HSE06 on r2SCAN geometries predicts that a metal with a share of the trapped electrons at interstitial H (charge -1; with two electrons trapped on metals) in amorphous In-Ga-Zn oxide (In:Ga:Zn = 4:1:1) (remark: such values missed their lab check, which had only other elements; a learned potential made the glass; some sites may ionize in a larger cell; some sites aren't minima in HSE06; most sites include a lasting rearrangement of the glass; most sites are probably less stable than at charge +1) has an unsigned ¹¹⁵In QCC (C_Q), avg. of 23 In sites of 280 MHz, a min. absolute ¹¹⁵In QCC (C_Q, 23 In sites) of 153 MHz, a magnitude of the ¹¹⁵In NQCC C_Q, highest of 23 In-occupied sites of 388 MHz, a SD (1σ) of abs(C_Q) for ¹¹⁵In over 23 In sites of 60 MHz, a 4-site mean of the magnitude of C_Q = eQV_zz/h for In-115 bound to 3 O of 337 MHz and a 15-site mean of the magnitude of C_Q = eQV_zz/h for In-115 bound to 4 O of 264 MHz. HSE06 on r2SCAN geometries gives a metal with a share of the trapped electrons at interstitial H (charge -1; with two electrons trapped on metals) in amorphous phase of In-Ga-Zn-O with 1:1:2 cation stoichiometry (remark: such values missed their lab check, which had only other elements; a learned potential made the glass; some sites may ionize in a larger cell; some sites aren't minima in HSE06; most sites include a lasting rearrangement of the glass; most sites are probably less stable than at charge +1) an unsigned ¹¹⁵In QCC (C_Q), avg. of 20 In sites of 317 MHz, a min. absolute ¹¹⁵In QCC (C_Q, 20 In sites) of 106 MHz, a magnitude of the ¹¹⁵In NQCC C_Q, highest of 20 In-occupied sites of 438 MHz, a SD (1σ) of abs(C_Q) for ¹¹⁵In over 20 In sites of 100 MHz, a 8-site mean of the magnitude of C_Q = eQV_zz/h for In-115 bound to 3 O of 348 MHz and a 9-site mean of the magnitude of C_Q = eQV_zz/h for In-115 bound to 4 O of 330 MHz. HSE06 on r2SCAN geometries gives a metal with a share of the trapped electrons at an O vacancy holding one H (charge -1; with two electrons trapped on metals) in InGaZnO4 (amorphous, quench rate = 270 K/ps) (remark: such values missed their lab check, which had only other elements; a learned potential made the glass; most sites may ionize in a larger cell; some sites aren't minima in HSE06; most sites include a lasting rearrangement of the glass; most sites are probably less stable than at charge +1) an unsigned ¹¹⁵In QCC (C_Q), avg. of 25 In sites of 332 MHz, a min. absolute ¹¹⁵In QCC (C_Q, 25 In sites) of 106 MHz, a magnitude of the ¹¹⁵In NQCC C_Q, highest of 25 In-occupied sites of 585 MHz, a SD (1σ) of abs(C_Q) for ¹¹⁵In over 25 In sites of 119 MHz, a 9-site mean of the magnitude of C_Q = eQV_zz/h for In-115 bound to 3 O of 365 MHz and a 8-site mean of the magnitude of C_Q = eQV_zz/h for In-115 bound to 4 O of 285 MHz. LAK on r2SCAN geometries predicts that a metal with a share of the trapped electrons at an O vacancy (charge 0) in amorphous phase of In-Ga-Zn-O with 2:1:2 cation stoichiometry (remark: such values missed their lab check, which had only other elements; a learned potential made the glass; some sites may ionize in a larger cell) has an unsigned ¹¹⁵In QCC (C_Q), avg. of 12 In sites of 209 MHz, a min. absolute ¹¹⁵In QCC (C_Q, 12 In sites) of 61 MHz, a magnitude of the ¹¹⁵In NQCC C_Q, highest of 12 In-occupied sites of 374 MHz, a SD (1σ) of abs(C_Q) for ¹¹⁵In over 12 In sites of 105 MHz, a 7-site mean of the magnitude of C_Q = eQV_zz/h for In-115 bound to 4 O of 200 MHz and a 3-site mean of the magnitude of C_Q = eQV_zz/h for In-115 bound to 5 O of 144 MHz. LAK on r2SCAN geometries gives a metal with a share of the trapped electrons at an O vacancy holding one H (charge -1; with two electrons trapped on metals) in amorphous In-Ga-Zn oxide (In:Ga:Zn = 2:1:3) (remark: such values missed their lab check, which had only other elements; a learned potential made the glass; some sites may ionize in a larger cell; some sites include a lasting rearrangement of the glass; most sites are probably less stable than at charge +1) an unsigned ¹¹⁵In QCC (C_Q), avg. of 8 In sites of 355 MHz, a min. absolute ¹¹⁵In QCC (C_Q, 8 In sites) of 223 MHz, a magnitude of the ¹¹⁵In NQCC C_Q, highest of 8 In-occupied sites of 571 MHz and a SD (1σ) of abs(C_Q) for ¹¹⁵In over 8 In sites of 122 MHz. r2SCAN meta-GGA predicts that the metal atom (of those within 4 Å) whose 1s level changes most at an O vacancy (charge +2) in amorphous form of In2O3 (remark: such values missed their lab check, which had only other elements; a learned potential made the glass; some sites aren't minima in HSE06; some sites include a lasting rearrangement of the glass) has an unsigned ¹¹⁵In QCC (C_Q), avg. of 16 In sites of 265 MHz, a min. absolute ¹¹⁵In QCC (C_Q, 16 In sites) of 167 MHz, a magnitude of the ¹¹⁵In NQCC C_Q, highest of 16 In-occupied sites of 382 MHz, a SD (1σ) of abs(C_Q) for ¹¹⁵In over 16 In sites of 69 MHz, a 3-site mean of the magnitude of C_Q = eQV_zz/h for In-115 bound to 4 O of 277 MHz and a 13-site mean of the magnitude of C_Q = eQV_zz/h for In-115 bound to 5 O of 262 MHz. HSE06 on r2SCAN geometries predicts that a metal with a share of the trapped electrons at interstitial H (charge -1; with two electrons trapped on metals) in amorphous In-Ga oxide (In:Ga = 2:1) (remark: such values missed their lab check, which had only other elements; a learned potential made the glass; some sites may ionize in a larger cell; some sites aren't minima in HSE06; some sites include a lasting rearrangement of the glass; most sites are probably less stable than at charge +1) has an unsigned ¹¹⁵In QCC (C_Q), avg. of 11 In sites of 292 MHz, a min. absolute ¹¹⁵In QCC (C_Q, 11 In sites) of 109 MHz, a magnitude of the ¹¹⁵In NQCC C_Q, highest of 11 In-occupied sites of 485 MHz and a SD (1σ) of abs(C_Q) for ¹¹⁵In over 11 In sites of 124 MHz. HSE06 on r2SCAN geometries predicts that the nearest metal to an H on metal at interstitial H (charge -1) in amorphous ternary oxide containing indium and zinc in a mole ratio of 1 to 1 (remark: such values missed their lab check, which had only other elements; a learned potential made the glass; some sites include a lasting rearrangement of the glass; most sites probably have a lower form) has an unsigned ¹¹⁵In QCC (C_Q), avg. of 6 In sites of 278 MHz, a min. absolute ¹¹⁵In QCC (C_Q, 6 In sites) of 154 MHz, a magnitude of the ¹¹⁵In NQCC C_Q, highest of 6 In-occupied sites of 435 MHz and a SD (1σ) of abs(C_Q) for ¹¹⁵In over 6 In sites of 113 MHz.